bare α-quartz SiO2(0001), closed by siloxane bridges, reaction Ta(NMe2)5 → Ta(NMe2)4* + NMe2* (dissociative adsorption), 1.44 nm² cell | r²SCAN+rVV10 (remark: another bond may react more easily; may be largely strain) | length of the new Ta-O bond in the product 2.08 Å | length of the new N-Si bond in the product 1.71 Å